Calculated properties

Compound & Space group & Case & Functional & Magnetic moment [μB per atom] \\
\hline
LaFe$_{2}$AlO$_{6}$(100) surface & Imm2, #44 & t$_{film}$ = 8.4 Å & HSE06 & 1.00 \\
MgCuSiO$_{4}$ & Imma, #74 & - & HSE06 & 0.14 \\